Computed values

monoclinic (P21/c) Hf0.5Zr0.5O2 with Ce on 6.25% of the cation sites, clamped to the polar phase's (111) plane at +3% biaxial strain, in its own lowest orientation, one quasi-random Hf15Zr15Ce2O64 cell by r2SCAN+rVV10 => effective coordination number of Ce 6.6, mean bond length of Ce 2.256 Å, effective coordination number of Hf 6.7, mean bond length of Hf 2.134 Å, effective coordination number of Zr 6.7, mean bond length of Zr 2.147 Å
HfO2 with the monoclinic P21/c structure and 6.25% cationic substitution by Ce, clamped to the polar phase's (001) plane at +2% biaxial strain, in its own lowest orientation, one quasi-random Hf30Ce2O64 cell by r2SCAN+rVV10 => effective coordination number of Ce 6.6, mean bond length of Ce 2.244 Å, effective coordination number of Hf 6.7, mean bond length of Hf 2.127 Å, effective coordination number of O 3.4, mean bond length of O 2.134 Å